Computed values

Compound  Symmetry  System  Method  Remark  Result
undoped tetragonal Hf0.75Zr0.25O2 (P42/nmc) with charge-uncompensated vacancies on 6.25% of O sites  -  σ = 0, single SQS configuration, Hf24Zr8O60  DFT (LDA)  the same calculation in r2SCAN+rVV10 missed its lab check  E − E_Pca2_1 40.1 meV per formula unit
corundum (alumina)  -  (Cl_O + F_O) complex, charge +1, spin 1/2, about C1 symmetry, nucleus: O with 4 Al at 1.87 to 1.99 Å, 3.9 Å from the atom with the most spin  DFT-HSE06  this charge is never the stable one  smallest-magnitude principal value of the ¹⁷O hyperfine tensor -32.5 MHz; ¹⁷O principal hyperfine coupling constant (middle by magnitude) -32.5 MHz; oxygen-17 hyperfine interaction tensor eigenvalue farthest from zero -39.7 MHz; A_iso^core(¹⁷O) 1.08 MHz
pristine Al(111)  -  O atom (in OH; bonded to H, and to 2 Al of the surface) of the adsorbed product of the step H2O → OH* + H* (H2O dissociates at a bond to H), θ = 0.91 nm⁻²  RPBE ΔSCF on r²SCAN+rVV10 geometries  its lab check passed, but had no case like this; the product may have lower forms  O 1s BE (vs. EF, one-point calibration to experiment) 531.92 eV
non-crystalline Ga2O3  -  O atom (bonded to 3 Ga at 1.86 to 1.90 Å) (the 4th highest in coupling of 4 such), quenched, defect-free, sample ID 7  DFT-r2SCAN  such values missed their lab check; a learned potential made the glass  ¹⁷O NMR quadrupolar coupling parameter C_Q 5.36 MHz; ηQ 0.40
monoclinic ZrO2  P21/c  C on O's site next to Sr on Zr's site, charge +1, spin 1/2, on the O site with 3 Zr at a mean 2.09 Å, about C1 symmetry, nucleus: O with 4 Zr at 2.09 to 2.35 Å, 2.58 Å from the atom with the most spin  r²SCAN on HSE06 geometries  this charge is never the stable one  eQV_zz/h at the ¹⁷O nucleus -1.20 MHz; atomic spin population (Voronoi partitioning) 0.019 electrons
cubic Mo3Al  Pm-3n  Bi_Mo center, rich limits from the elemental reference phases or the onset of spontaneous vacancy formation, neglecting secondary compound phases  optB86b-vdW on r²SCAN geometries  not checked against measurements  defect formation energy of dissolved Bi, Mo-rich chemical potentials, bulk Bi reference 3.99 eV; defect formation energy of dissolved Bi, Al-rich chemical potentials, bulk Bi reference 3.68 eV
amorphous In-Ga-Zn-O (In:Ga:Zn = 1:3:6)  -  Ga atom (neighbours O at 1.85, 1.87 and 1.88 Å; H at 1.64 Å; nearest metal Zn at 3.07 Å; 1.64 Å from the defect) at an O vacancy holding one H (charge +1; as H on metal; the missing O was bonded to 1 Ga and 3 Zn; nearest metals Ga at 1.8 Å, Zn at 2.0 Å, Zn at 2.3 Å, Zn at 2.8 Å and Ga at 3.4 Å)  r²SCAN ΔSCF  not checked against measurements; a learned potential made the glass; without the cell's charged background, about 0.2 eV higher per unit of positive charge  ΔBE(Ga 2p) relative to the Ga mean in the defect-free film 0.23 eV
single Ru adatom at an A step (with a square microfacet), with Ni in every third site of its edge, of Ru(0001)  -  -  transition-state theory on RPBE with PBEsol's prefactor  the same calculation in r2SCAN+rVV10 missed its lab check on barriers; functionals disagree on its spin; the added element's arrangement is assumed  per-path rate constant for interlayer hopping down the step at 25 °C 0.018 s⁻¹; per-path rate constant for interlayer hopping down the step at 100 °C 13 s⁻¹; per-path rate constant for interlayer hopping down the step at 250 °C 23000 s⁻¹; per-path rate constant for interlayer hopping down the step at 400 °C 1.5e+06 s⁻¹